Compound, Case, Functional, Remark, Bader charge of Hf (ground state) [e], "Bader charge of Hf (with the core hole, counting its charge) [e]"
"aminated monoclinic HfO2(001), with 3.8 bridging NH2 and 3.8 bridging OH per nm²", "surface Hf atom (bonded to 6 O and N, and to F of the adsorbate; 1.6 Å below the adsorbate-free surface's top heavy atom) beside intact adsorbed MoF6, coverage 0.95 per nm²", r2SCAN on r2SCAN+rVV10 geometries, "the surface is metastable, as it has a lower form; at best metastable, as a reacted form is lower", 2.65, 2.79